SrCaMg2Sn2 [P3m1] by r2SCAN -> permittivity at 633 nm (ε1) 15, permittivity at 633 nm (ε2) 40
Pd4Cu3Al [I4/mmm] by r2SCAN -> permittivity at 633 nm (ε1) -9.7, permittivity at 633 nm (ε2) 18
BaPd2InGa [P4/nmm] by r2SCAN -> permittivity at 633 nm (ε1) -12, permittivity at 633 nm (ε2) 14
Pt5Ge [C2/m] by r2SCAN -> permittivity at 633 nm (ε1) -9.4, permittivity at 633 nm (ε2) 25
Ti6PdN [P-1] by r2SCAN -> permittivity at 633 nm (ε1) -1.6, permittivity at 633 nm (ε2) 22
Ta2PdGa3 [P63/mmc] by r2SCAN -> permittivity at 633 nm (ε1) 6.2, permittivity at 633 nm (ε2) 19
RhPd3Ge4 [Pm] by r2SCAN -> permittivity at 633 nm (ε1) 5.3, permittivity at 633 nm (ε2) 21
η-W6Ni6C by r2SCAN -> permittivity at 633 nm (ε1) -5.2, permittivity at 633 nm (ε2) 30
Mg2ZrRh [I4/mmm] by r2SCAN -> permittivity at 633 nm (ε1) -3.1, permittivity at 633 nm (ε2) 17
La6Mg4Pd13 [Im-3m] by r2SCAN -> permittivity at 633 nm (ε1) 2.0, permittivity at 633 nm (ε2) 19
Ba2FePtO6 [Fm-3m] by r2SCAN+U -> permittivity at 633 nm (ε1) 7.5, permittivity at 633 nm (ε2) 3.1
VWIr6 [P-6m2] by r2SCAN -> permittivity at 633 nm (ε1) 15, permittivity at 633 nm (ε2) 41
Ag2Au6Zn3 [C2/m] by r2SCAN -> permittivity at 633 nm (ε1) -18, permittivity at 633 nm (ε2) 6.3
ScPd8Ga2 [C2/m] by r2SCAN -> permittivity at 633 nm (ε1) -4.6, permittivity at 633 nm (ε2) 19
Ba2Ir3AgSn4 [P-4m2] by r2SCAN -> permittivity at 633 nm (ε1) -5.0, permittivity at 633 nm (ε2) 13
NiRhAl2 [P4/mmm] by r2SCAN -> permittivity at 633 nm (ε1) -2.8, permittivity at 633 nm (ε2) 8.5
MgPd4GaAl2 [R-3m] by r2SCAN -> permittivity at 633 nm (ε1) -8.3, permittivity at 633 nm (ε2) 2.5
Ca2MgCu3As4 [P-4m2] by r2SCAN -> permittivity at 633 nm (ε1) 10, permittivity at 633 nm (ε2) 6.2
Ni6InAs [P4/mmm] by r2SCAN -> permittivity at 633 nm (ε1) -15, permittivity at 633 nm (ε2) 21
Y2Pt9Al16 [Immm] by r2SCAN -> permittivity at 633 nm (ε1) -2.0, permittivity at 633 nm (ε2) 17
YPd4Au3O12 [Im-3] by r2SCAN -> permittivity at 633 nm (ε1) 5.0, permittivity at 633 nm (ε2) 8.1
Nb2CoB2 [Immm] by r2SCAN -> permittivity at 633 nm (ε1) 3.1, permittivity at 633 nm (ε2) 21
Ga3Sn [Fm-3m] by r2SCAN -> permittivity at 633 nm (ε1) -59, permittivity at 633 nm (ε2) 21
Ti4CuC2 [Cmcm] by r2SCAN -> permittivity at 633 nm (ε1) 3.0, permittivity at 633 nm (ε2) 14
CrNi2Si3 [Pmc21] by r2SCAN -> permittivity at 633 nm (ε1) 9.3, permittivity at 633 nm (ε2) 17
Th3Au4 [R-3] by r2SCAN -> permittivity at 633 nm (ε1) -8.9, permittivity at 633 nm (ε2) 18
Y5SnSe5 [C2/m] by r2SCAN+rVV10 -> permittivity at 633 nm (ε1) 5.1, permittivity at 633 nm (ε2) 6.2
MgIn4SnS8 [R3m] by r2SCAN -> permittivity at 633 nm (ε1) 7.5, permittivity at 633 nm (ε2) 0.80
Cu12Ga3Ge [P4/mmm] by r2SCAN -> permittivity at 633 nm (ε1) -16, permittivity at 633 nm (ε2) 12
Fe15Ir [Pm-3m] by r2SCAN -> permittivity at 633 nm (ε1) -1.4, permittivity at 633 nm (ε2) 20
La4Pd12Zn [Im-3m] by r2SCAN -> permittivity at 633 nm (ε1) 11, permittivity at 633 nm (ε2) 18
MgZr5Ru4 [P4/mmm] by r2SCAN -> permittivity at 633 nm (ε1) 0.88, permittivity at 633 nm (ε2) 24